Crystal	Symmetry	Functional	Absorption of a small sphere in water (400 to 700 nm) [μm²/μm³]	Absorption of a small sphere in water (700 to 1350 nm) [μm²/μm³]
Fe6ZnGe	P-6m2	r²SCAN	14	5.0
BaLa2Pt9	R-3m	r²SCAN	14	4.5
CoNiSn6	C2/m	r²SCAN	12	3.2
In3N2Y7	Cmmm, no. 65	r²SCAN	17	4.1
Ti3Co4Sn	P4/mmm	r²SCAN	7.6	3.0
AgBa2Pt4Sn3	P-4m2, no. 115	r²SCAN	26	7.3
CaIn8Rh4	I4/mmm, no. 139	r²SCAN	20	5.8
La3CuGa3Ge2	P-62m	r²SCAN	12	4.0
LaSc	P4/mmm, no. 123	r²SCAN	16	4.9
RhSnTcTi	F-43m, no. 216	r²SCAN	6.5	1.3
Al2GeSc	P4/mmm, no. 123	r²SCAN	12	3.7
AuTi4S8	F-43m	r²SCAN	16	5.7